Calculated properties

formula  system  functional  remark  initial-state part of the Sn 3d5/2 shift (relative to Sn bonded to 4 N in gaseous Sn(NMe2)4) [eV]
bare Ge(100), with buckled dimers (p(2×2))  Sn atom (in C6H18N3Sn; bonded to 3 N, and to Ge of the surface) of the adsorbed product of the step Sn(NMe2)4 → Sn(NMe2)3* + NMe2*, coverage 0.78 per nm²  r²SCAN ΔSCF on r²SCAN+rVV10 geometries  not checked against measurements; the product may have lower forms  2.26